DFT results

compound & case & theory & remark & result \\
\hline
indium in place of an tantalum atom in amorphous Ta$_{50}$Si$_{20}$N$_{30}$ & mean over sites & RPBE on r2SCAN geometries & not checked against measurements; a learned potential made the glass; sites were chosen for an easy hop of the host's atom & binding energy to a neighboring Ta vacancy (positive = attractive) 0.57 eV \\
K on Ta's site in amorphous Ta40W35Si25 & mean over sites & PBEsol on r2SCAN geometries & not checked against measurements; a learned potential made the glass; only 1 site gave a value; sites were chosen for an easy hop of the host's atom & binding energy to a neighboring Ta vacancy (positive = attractive) 1.55 eV \\
gallium in place of an tantalum atom in amorphous Ta$_{50}$N$_{32}$O$_{18}$ & mean over sites & RPBE on r2SCAN geometries & not checked against measurements; a learned potential made the glass; only 2 sites gave a value; sites were chosen for an easy hop of the host's atom & binding energy to a neighboring Ta vacancy (positive = attractive) -0.11 eV; activation energy of the vacancy hop relative to that of Ta itself (difference in barriers minus vacancy binding) -0.81 eV \\
lithium in place of an tantalum atom in amorphous Ru$_{37}$Ta$_{37}$N$_{26}$ & mean over sites & DFT (r2SCAN) & not checked against measurements; a learned potential made the glass; only 2 sites gave a value; sites were chosen for an easy hop of the host's atom & binding energy to a neighboring Ta vacancy (positive = attractive) -0.24 eV \\
yttrium in place of an tantalum atom in amorphous TaB$_2$ & mean over sites & DFT (r2SCAN) & not checked against measurements; a learned potential made the glass; sites were chosen for an easy hop of the host's atom & binding energy to a neighboring Ta vacancy (positive = attractive) 0.34 eV; vacancy-mediated migration barrier into an adjacent Ta vacancy 1.28 eV; activation energy of the vacancy hop relative to that of Ta itself (difference in barriers minus vacancy binding) -0.96 eV \\
Zr on Ta's site in amorphous Ta50Si20N30 & mean over sites & DFT (r2SCAN) & not checked against measurements; a learned potential made the glass; sites were chosen for an easy hop of the host's atom & binding energy to a neighboring Ta vacancy (positive = attractive) 0.32 eV; activation energy of the vacancy hop relative to that of Ta itself (difference in barriers minus vacancy binding) -0.85 eV \\
phosphorus in place of an tantalum atom in amorphous TaB$_2$ & mean over sites & DFT (r2SCAN) & not checked against measurements; a learned potential made the glass; some hops differ from the host atom's; sites were chosen for an easy hop of the host's atom & binding energy to a neighboring Ta vacancy (positive = attractive) 0.35 eV \\
niobium in place of an tantalum atom in amorphous Ta$_{39}$Al$_{14}$N$_{47}$ & mean over sites & PBEsol on r2SCAN geometries & not checked against measurements; a learned potential made the glass; sites were chosen for an easy hop of the host's atom & binding energy to a neighboring Ta vacancy (positive = attractive) -0.12 eV; vacancy-mediated migration barrier into an adjacent Ta vacancy 1.44 eV; activation energy of the vacancy hop relative to that of Ta itself (difference in barriers minus vacancy binding) 0.04 eV \\